DFT results

Crystal & Symmetry & Theory & Remark & Enthalpy of mixing ΔH_mix from the Cccm end members BaGa2Se4 and BaAl2Se4 [meV atom⁻¹] \\
\hline
BaAlGaSe4 (barium aluminum gallium selenide) & No. 40 & HSE06 hybrid DFT & doubtful: it includes the strain energy of another functional's geometry & 1.063 \\